Crystal & Case & Functional & Remark & Bader charge of C (ground state) [e] & Bader charge of C (with the core hole, counting its charge) [e] & Adsorbate's gain of Bader electrons with the core hole (which overstates the charge transfer) \\
\hline
bare Si(111), with adatoms and rest atoms (2×2) & C atom (bonded to 2 O and C, and to Si of the surface) of intact adsorbed acetic acid, coverage 0.65 per nm² & r2SCAN on r2SCAN+rVV10 geometries & the real surface's full reconstruction is left out; at best metastable, as a reacted form is lower; a bond of the surface opens & 0.48 & -0.26 & 0.42 \\